Computed values

* Na4H2O2BrCl (Pm, no. 6): r2SCAN+D4 electron band mass 0.40 m0
* Y4SrBaO8 (F-43m, no. 216): GAM electron band mass 0.45 m0